First-principles data

formula & symmetry & theory & energy of mixing ΔE_mix (reference states: TaAs₂ and TaP₂, both in space group C2/m) [meV/atom] \\
\hline
ordered TaAs₀.₇₅P₁.₂₅ & P1 & SCAN+rVV10 & 13.79 \\